RuAl (Pm-3m), I trapped at a vacancy of Al; RPBE on rescaled r2SCAN geometries (remark: not checked against measurements; the lowest interstitial has a host atom off its site, which may take a high barrier to reach; the small cell strains the interstitial, raising its energy; the lone vacancy reconstructs, with one Ru atom moved from its own site to a site of Al); log₁₀ c_v for 50% I trapping at 100 °C (c_v in vacancies per host atom): -108.7; log₁₀ c_v for 50% I trapping at 400 °C (c_v in vacancies per host atom): -59.5; log₁₀ c_v for 50% I trapping at 800 °C (c_v in vacancies per host atom): -36.6
an adatom of B on free-standing monolayer 2H-MoSe2; dielectric-dependent range-separated hybrid r2SCAN (remark: the same atoms are lower as another defect; such values missed their lab check); (1+/2+) CTL above the VBM: -0.16 eV; (1+/2+) CTL below the CBM: 2.59 eV; CTL (+2/+1) w.r.t. vacuum: -6.14 eV; (0/1+) CTL above the VBM: 1.17 eV; (0/1+) CTL below the CBM: 1.27 eV; CTL (+1/0) w.r.t. vacuum: -4.82 eV
SiH2N(CH3)2* on Co/Si-terminated CoSi2(110); rev-vdW-DF2; d_min(N–Si), adsorbate N to surface Si: 2.02 Å; d_min(Si–Co), adsorbate Si to surface Co: 2.23 Å; shortest Si(adsorbate)–Si(surface) bond length: 2.77 Å; adsorbate C–N bond length: 1.48 Å; adsorbate N–Si bond length: 1.91 Å; adsorbate Si–H bond length: 1.50 Å
N adatom on clean Ni(100), adsorbate loading of 1.04 per nm²; r2SCAN+rVV10; Bader net charge on the adsorbed molecule or its fragments: -1.05 e; change in work function on adsorption (ΔΦ): 0.06 eV; adsorbate spin magnetic moment from Hirshfeld partitioning (absolute value): 0.09 μ_B
gaseous SiEtF2, name: ethyldifluorosilicon; binary-encounter-Bethe (BEB) theory on G0W0 levels//ωB97X-D3(BJ) (remark: not checked against measurements); electron-impact ionization rate constant (Maxwellian EEDF, T_e = 2 eV): 1.7e-16 m³/s; electron-impact ionization rate constant (Maxwellian EEDF, T_e = 3 eV): 1.5e-15 m³/s; electron-impact ionization rate constant (Maxwellian EEDF, T_e = 5 eV): 1.1e-14 m³/s; electron-impact ionization rate constant (Maxwellian EEDF, T_e = 10 eV): 6.3e-14 m³/s
α-cristobalite SiO2(101) surface with a single-silanol density of 4.9 nm⁻², reaction O-Mn(EtCp)* + H2O → O-Mn(OH)* + EtCpH (co-reactant's ligand exchange; following O-H* + Mn(EtCp)2 → O-Mn(EtCp)* + EtCpH; the grafted Mn is bonded to one O and one OH of the surface), surface cell area 1.63 nm²; transition-state theory on rev-vdW-DF2//r2SCAN+rVV10 (remark: r2SCAN+rVV10 missed its lab check on barriers; the products lie above the transition state); log10 of the rate coefficient in s⁻¹ for crossing the barrier out of the adsorbed state at 300 °C: 8.0; log10 of the rate coefficient in s⁻¹ for crossing the barrier out of the adsorbed state at 400 °C: 8.6
amorphous mixed oxide of indium, gallium and zinc in the atomic proportions 2:1:3, O atom (bonded to 2 In and 2 Zn; 3.79 Å from the defect) at an O vacancy (charge 0; the missing O was bonded to 2 In and 2 Zn; nearest metals Zn at 1.4 Å, In at 1.8 Å, Zn at 1.9 Å, In at 2.5 Å and In at 3.5 Å); DFT-r2SCAN (remark: not checked against measurements; a learned potential made the glass; with the core hole its sign may differ); ΔE_B(O 1s, initial state) with respect to the pristine-film O average: 0.63 eV; defect-induced initial-state shift in the O 1s binding energy of the same atom: -0.13 eV
reaction Cu(hfac)2(g) + 21/4 O3(g) → Cu(s) + 5/2 CF4(g) + 7/4 CO2(g) + 23/4 CO(g) + 21/4 O2(g) + 2 HF(g), hfac: hexafluoroacetylacetonate; RPBE//rev-vdW-DF2 (remark: this method missed its lab check, putting depositions too far uphill); E_elec(products) − E_elec(reactants): -17.22 eV; reaction free energy at 200 °C with each gas at 1 bar: -25.82 eV; reaction free energy at 300 °C with each gas at 1 bar: -27.50 eV; reaction free energy at 400 °C with each gas at 1 bar: -29.16 eV
YAG (Y3Al5O12) (Ia-3d), Ir on Y's site; DFT-HSE06 (remark: spin-orbit coupling matters here, and is left out; less sure for a partly filled d or f shell; the host's gap may be too narrow); (1+/2+) CTL above the VBM: 1.24 eV; (1+/2+) CTL below the CBM: 5.04 eV; (0/1+) CTL above the VBM: 2.80 eV; (0/1+) CTL below the CBM: 3.49 eV; (1-/0) CTL above the VBM: 3.54 eV; (1-/0) CTL below the CBM: 2.74 eV
otherwise clean Si(001)-2×1, reaction Ge2H5* → GeH2* + GeH3* (decomposition of an adsorbed fragment; the group's GeH3 moves to a surface Si atom that is bonded to its site, and its Ge atom bonds to a surface Si atom that is bonded to its site) at neighbouring atoms of two dimers in one row (Si-Ge2H5 and Si-H), 2.36 nm² cell; HSE06-D3(BJ)//r2SCAN+rVV10 (remark: not checked against measurements; a state with two lone dangling bonds may have a lower, spin-polarized form; other bonds change too; the reference surface relaxed to a lower form); Δ_rE: 0.03 eV
Mn adatom on Al(110); r2SCAN+rVV10 (remark: this method missed its lab check on metal adatoms; the adatom is metastable, as it's lower once it enters or rearranges the surface); adatom adsorption energy, E_ads = E(slab+atom) − E(slab) − E(atom): -3.105 eV
CaF2(111), reaction Ca(NMe2)* + F* + HNMe2(g) → Ca(NMe2)2* + HF(g) at a top Ca atom (originally bonded to 7 F), surface unit cell of 1.52 nm²; HSE06-D3(BJ)//r2SCAN+rVV10 (remark: not checked against measurements; a state may be metastable); ΔE_rxn for the ligand-uptake step: 2.06 eV
aqueous oxidation of the Si-Si bond of SiF3-SiH2CH3 (a cluster model of carbon-doped silicon) by HO2⁻, 3 additional explicit water molecules, 1 M etchant, stepwise oxidation; ωB97M-V/C-PCM//B3LYP-D4 (remark: this method missed its lab check; no saddle was found, so a constrained structure stands in for it); Gibbs free energy change at 25 °C from the separated reactants to transition state 1 (Si-O bond-forming step): 24.7 kJ mol⁻¹
HfSiO4 (I41/amd), F on O's site next to a vacancy of O, charge -1, Cs symmetry, atom: the defect's F, with 2 Hf, 1 O and 1 Si as neighbours; DFT-r2SCAN; ω_E (stiffest axis, all other atoms clamped): 452 cm-1; second-highest vibrational wavenumber from the single-atom partial Hessian (all other atoms frozen): 348 cm-1; ν̃_E (softest axis, all other atoms fixed): 184 cm-1
NbAl3 (I4/mmm), V migration by the vacancy mechanism, on Al's site, paired with a vacancy of Al, rich limits set by the pure elements or spontaneous vacancies, ignoring other compounds; PBEsol on r2SCAN geometries (remark: the same calculation in r2SCAN missed its lab check; an upper bound; diffusion in real samples may be far faster); activation energy of diffusion with equilibrium vacancies, Nb-rich: 2.58 eV; activation energy of diffusion with equilibrium vacancies, Al-rich: 3.14 eV
cubic BN (F-43m), lattice B atom given an initial recoil energy, individual trajectory, 184-atom cell, T = 0 K, struck atom bound to 4 N atoms and given 39.1 eV of kinetic energy, directed about 3° from [111] and 3° from the direction of a bonding partner, N atom 1.6 Å forward along the recoil axis at a lateral offset of 0.1 Å; r2SCAN molecular dynamics; recoil atom displacement after 23.12 fs: 0.52 Å; recoil atom displacement after 35.03 fs: 0.71 Å; recoil atom displacement after 51.66 fs: 0.05 Å; recoil atom displacement after 78.57 fs: 0.29 Å; recoil atom displacement after 114.45 fs: 0.04 Å
Cr at the Σ5 (210)[001] symmetric tilt grain boundary in fcc Rh, one solute atom per 0.81 nm²; DFT-PBEsol (remark: the same calculation in r2SCAN missed its lab check); min E_seg vs. substitutional solute in bulk Rh (E_seg < 0: segregation favored): -0.28 eV
substrate-free ZrO2 film with a thickness of 6 cation layers, cut parallel to the (001) plane of the polar Pca21 crystal, polarization along the c axis, 1×2 cell, 2 added OH⁻ ions on the positive face and 2 added H⁺ ions on the negative face, 1 La_Zr with 1 F_O in the 53 Å² cell, dopants in the outer cation layer of the negative polar surface; r2SCAN on r2SCAN+rVV10 geometries (remark: not checked against measurements; sensitive to the arrangement of H); E_vac offset change vs. undoped film (P+ face minus P− face): -0.11 eV
amorphous Ga-Zn mixed oxide with a molar Ga-to-Zn ratio of 1:1, O atom (bonded to 1 Ga and 2 Zn; 3.75 Å from the defect) at interstitial H (charge -1; as a hydroxyl; nearest metals Zn at 2.5 Å, Ga at 2.6 Å, Ga at 2.6 Å, Zn at 2.7 Å and Zn at 2.9 Å); HSE06 on r2SCAN geometries (remark: such values missed their lab check; a learned potential made the glass; metals trap two of the electrons); C_Q(¹⁷O): 6.04 MHz
clean InN(0001)-(2×2) with In adatoms, reaction SiH2Cl2(g) → SiH2Cl* + Cl* (dissociative adsorption; SiH2Cl goes to the In adatom and Cl to the In rest atom) at an adatom and the nearest rest atom (bare In and bare In), surface cell area 1.30 nm²; RPBE//r2SCAN+rVV10 (remark: not checked against measurements; its electronic state is in doubt; the path was followed in a higher electronic state); reaction energy from separated reactants to product: -0.65 eV
SiH2I2 adsorbed on fluorinated bixbyite In2O3(111), with 3.4 bridging F per nm², coverage 0.56 per nm², reacted: split into SiH2I (on O) and I (on In), 1 I-Si bond opened; RPBE-D3//r2SCAN+rVV10 (remark: not checked against measurements; other products may be lower); adsorption energy with surface reaction, referenced to the gas-phase molecule (exothermic negative): -1.99 eV
the reaction SiHCl3* → SiCl3* + H* on Si-terminated TaSi2(10-12) precovered with 17.7 Ta per nm², 1.53 nm² cell; r2SCAN+rVV10//rev-vdW-DF2 (remark: the same calculation in rev-vdW-DF2 missed its lab check on clean surfaces' barriers; the layer has a lower arrangement that the search missed; the surface itself rearranges; the path may rise further; only an estimate, as no saddle converged); transition-state energy relative to the gas-phase reactant: -0.84 eV
β-phase Si3N4 (0001) surface with areal densities of 6.0 NH2/nm² and 6.0 NH/nm², band of the antisymmetric N-H stretch of weakly hydrogen-bonded NH2 bonded to Si (3 modes per cell) at the reacting site before the step N-H* + Si(nPr)(OMe)3 → N-Si(nPr)(OMe)2* + MeOH, 1.5 nm² supercell; DFT-PBEsol (remark: such values missed their lab check in r2SCAN+rVV10); harmonic vibrational frequency (intensity-weighted average): 3509 cm-1
(2×2)-O_hcp/Ru(0001) at θ_O = 0.25, Cl atom (bonded to 3 Ru of the surface; one of 2 alike) of reacted SiMeCl3 (split into CH3ClSi (on O and Ru) and 2 × Cl (on Ru)), coverage = 0.99/nm2; PBEsol ΔSCF on r2SCAN+rVV10 geometries (remark: not checked against measurements; other products may be lower); core-level Cl 2p3/2 binding-energy shift (relative to Cl bonded to Si in gaseous SiMeCl3, after adding the adsorbate-free surface's work function): -2.34 eV